Calculated properties

With r²SCAN, we obtain for Zn2Li6P [P-3m1] a magnetization M of 0.00 μB/atom.

With LDA against the same mixture relaxed again, we obtain for Sc2HfIr [Cmcm] (compare: mixture) an E(compound) − E(competing-phase mixture) in DFT-LDA of 104 meV per atom.

With r²SCAN, we obtain for Al5Ba4SiAsO12 [I-4] a bulk modulus K of 94 GPa.

With the study of doping limits (r2SCAN, against HSE06's band edges), we obtain for Mg3Ga4Al2Te12 [C2] a lowest Fermi level attainable by p-type doping, referenced to the VBM of 0.74 eV, an E_CBM − E_pin for n-type doping of 0.81 eV and a min(n-type doping limit below CBM, p-type doping limit above VBM) of 0.74 eV.

Calculations on a TaKP2(211) slab [I-42d] with r²SCAN (remark: perhaps lowered by a distortion) yield a specific surface energy of 0.57 J/m2.

Calculations on Zr2CeCN2 [C2/m] with PBEsol yield an E_f of -1.47 eV/atom.

Calculations on an InNi3N(130) slab [Cmcm] (treated as non-magnetic) with r²SCAN yield an electron work function of 4.48 eV.

Calculations on CdSb2O6 [P321] with r²SCAN yield a shear modulus of 65 GPa and a Young's modulus of 171 GPa.

With RPBE, we obtain for TaTi4C5 [I4/m] (slab: large) a ΔE_H (RPBE) of -0.15 eV.

With r²SCAN, we obtain for monoclinic Ga2CaO4 a bulk modulus K of 84 GPa.

Calculations on a Ni4B2P(100) slab [Pnma] with the study of adsorption in HSE06 (starting from r2SCAN's structures) yield a chlorine adsorption energy calculated with the HSE06 hybrid functional of -2.06 eV, an E_ads of OH (HSE06) of -0.79 eV and a HSE06-calculated ΔE_Cl* − ΔE_OH* of -1.27 eV.

Calculations on LiRbO [Pnma] with r²SCAN yield an E_f of -1.52 eV/atom.

Calculations on a CdBi2GeS6(010) slab [Pmn2_1] with r2SCAN+rVV10 yield a valence band maximum below the vacuum level of 6.32 eV.

With optB86b-vdW, we obtain for PbBi2O4 [I4/mmm] a magnetization M of 0.00 μB/atom.

With r²SCAN, we obtain for a Zn9InC10N20(1-10) slab [P1] a specific surface energy of 0.39 J/m2.

With LDA, we obtain for Cu3RhH [P3m1] an E_f of -0.03 eV/atom.

With r2SCAN+rVV10, we obtain for MnSb10Te7 [P-3m1] an E_exfol of 27.7 meV Å⁻² and an E_exf (no vdW term) of 9.8 meV Å⁻².

With r²SCAN, we obtain for a Zn8Au7Ag12Ir(0001) slab [R3m] a specific surface energy of 0.86 J/m2.

Calculations on Al6MoTi [Cmmm] with r²SCAN yield a density of 4.19 g/cm^3, a cohesive energy Ec of 4.39 eV/atom and a D(EF) of 0.216 per eV per atom.

With r²SCAN, we obtain for InIr2Ca2 [C2/c] an E_f of -0.53 eV/atom.

Calculations on an InP3(0001) slab [R-3m] with the study of adsorption in HSE06 (starting from r2SCAN+rVV10's structures) yield a hydrogen adsorption energy calculated with the HSE06 hybrid functional of -0.02 eV, an E_ads of CH3 (HSE06) of 0.39 eV and a HSE06-calculated ΔE_H* − ΔE_CH3* of -0.41 eV.

Calculations on Sn4Au3U3 [I-43d] with r²SCAN yield a volume of 24.9 Å3/atom.

With HSEsol, we obtain for Nb3Hg2AgO10 [P3m1] a magnetization M of 0.00 μB/atom.

Calculations on Zr4HfSc7Ca4AsS23 [P1] with r²SCAN yield a volume of 23.7 Å3/atom.

With r²SCAN, we obtain for GaMg2AgSe4 [I-42m] a r2SCAN electronic dielectric constant of 5.53.

With r²SCAN, we obtain for BeZn2 [I4/mcm] a volume of 12.4 Å3/atom.

Calculations on Nb11MnAs2Te14 [Pm] with r²SCAN yield a maximum on-site magnetic moment of 4.05 μB, a μ0M of 0.06 T, a magnitude of the spin polarisation of the Fermi-level density of states of 11 % and a lowest energy among non-FM spin configurations, referenced to FM of 6 meV per magnetic atom.

With r2SCAN+rVV10, we obtain for an InBe2PN4(112) slab [I-42m] (remark: may be polar) a specific surface energy of 2.51 J/m2.

Calculations on Zr2Sc3KS6 [R-3m] with r²SCAN yield a weighted surface energy of the Wulff shape of 0.65 J/m2, a relative area of the most exposed facet family in the Wulff construction of 47 %, a Wulff shape flatness of 1.25, an elongation ratio of the Wulff shape of 1, a sphericity of the Wulff shape of 0.87 and a formation energy at a particle size of 5 nm of -1.780 eV/atom.

With r²SCAN, we obtain for BiWSbO6 [Pca21] a volume of 13.9 Å3/atom.

With r2SCAN+rVV10, we obtain for Mg2Be6Te3Se5 [P1] a shear modulus of 35 GPa and a Young's modulus of 89 GPa.

With r²SCAN, we obtain for an Al3GaN4(230) slab [Pmn2_1] a specific surface energy of 2.35 J/m2.